r²SCAN+rVV10 run on β-Si₃N₄(0001) surface terminated with 6.0 OH nm⁻² and 6.0 NH nm⁻², reaction Ru(chd)(CO)3 → Ru(chd)(CO)2* + CO (Ru(chd)(CO)3 = tricarbonyl(1,3-cyclohexadiene)ruthenium), 1.50 nm² supercell (remark: the slab has a lower form) finished: Ru–O separation at the saddle point for the bond that forms = 2.67 Å, dTS(Ru–C) of the bond cleaved in the reaction = 2.65 Å, lower bound on the magnitude of the imaginary vibrational frequency at the transition state = 90 1/cm, ZPE(TS) − ZPE(separated reactants) = -0.03 eV
r²SCAN+rVV10 run on bare W(110) surface, reaction Ru(acac)2(CO)2 → Ru(acac)(CO)2* + acac* (Ru(acac)2(CO)2 = bis(acetylacetonato)dicarbonylruthenium), 1.48 nm² supercell (remark: crowded by its periodic images; the saddle covers only part of the step) finished: shorter of the two scissile ruthenium–oxygen bond distances at the transition state = 2.33 Å, longer of the two scissile Ru–O bond lengths in the TS geometry = 2.50 Å, lower bound on the magnitude of the imaginary vibrational frequency at the transition state = 41 1/cm, ZPE(TS) − ZPE(separated reactants) = -0.26 eV
r²SCAN+rVV10 run on Ru(0001) at a terrace loading of 1.0 O/nm², etch step *RuO + *O → RuO2(g) (the Ru is an adatom, and takes O from the terrace), 1.01 nm² surface cell (remark: a structure isn't fully relaxed; the saddle may be that of another motion) finished: ruthenium-oxygen distance in the transition-state geometry, for the bond that forms = 2.42 Å, Ru–O separation at the saddle point (shortest of 3 bonds broken in the reaction) = 2.01 Å, Ru–O separation at the saddle point (longest of 3 bonds broken in the reaction) = 2.16 Å, lower bound on ν‡, the imaginary frequency at the saddle point = 100 1/cm